Q: What does PET-OMat-S (machine-learned potential) give for a (001)-oriented surface of tetragonal VMo<sub>2</sub> (I4/mmm) (thickness t = 9.2 Å)?
A: The γ<sub>surf</sub> is 3.35 J/m^2.

Q: What does optB88-vdW give for a (110)-oriented surface of cubic Cs<sub>2</sub>TcBr<sub>6</sub> (Fm-3m) (thickness t = 3.7 Å)?
A: The work function φ is 5.38 eV.

Task: estimate the hybrid DFT (HSE06) result for a (010)-oriented surface of monoclinic Ga<sub>2</sub>AlNAs<sub>2</sub> (Cm) (thickness t = 5.6 Å).
Answer: calculated minimum direct band gap 1.518 eV

Q: What does SevenNet-l3i5 (machine-learned potential) give for rhombohedral Co<sub>3</sub>Zn (R-3m)?
A: The shear modulus (VRH average) is 58.26 GPa, the aggregate Young's modulus Y (VRH) is 157.0 GPa, the stiffness matrix element C11 is 294.1 GPa, the stiffness matrix element C12 is 169.3 GPa, the stiffness matrix element C13 is 89.04 GPa and the stiffness matrix element C33 is 274.6 GPa.

Q: What does hybrid DFT (HSE06) give for a (001) film of La2Ni3Si2 (about 12 Å thick (on the ordered crystal's own axes), with Cu for the outermost Ni)?
A: The work function φ is 3.49 eV.

Q: What does DFT-PBEsol give for the (100) surface of Y2Rh2Zn (Immm) (10.2 Å film)?
A: The work function φ is 3.56 eV.

Q: What does DFT (LDA) give for Al substituting for Mn in Ag4Mn3Te8 (R-3m) (1 in 6)?
A: The D(E) averaged from about 0.4 eV below to about 0.4 eV above E<sub>F</sub> is 0.477 states/eV per atom, the spin polarisation in the vicinity of the Fermi level is 37.27 %, the total spin magnetic moment of the cell is 18 μB and the largest atomic spin magnetic moment is 4.147 μB.

Q: What does HSE12 give for a (100)-oriented surface of orthorhombic CsHg<sub>2</sub>InSe<sub>4</sub> (I222) (thickness t = 13.7 Å) (remark: doubtful: the k-points may have missed a band edge, or a crossing of bands)?
A: The calculated energy band gap is 2.99 eV.